Simulation summary

We ran r2SCAN+rVV10 on a-(SiO2)0.883(P2O5)0.084(Al2O3)0.034 (remark: a learned potential made the glass; the cells have voids) and found that its specific heat capacity in the harmonic approximation at 100 K is 0.259 J/(g K), its specific heat capacity in the harmonic approximation at 150 K is 0.409 J/(g K), its specific heat capacity in the harmonic approximation at 200 K is 0.536 J/(g K), its specific heat capacity in the harmonic approximation at 250 K is 0.642 J/(g K), its specific heat capacity in the harmonic approximation at room temperature is 0.733 J/(g K) and its specific heat capacity in the harmonic approximation at 400 K is 0.872 J/(g K).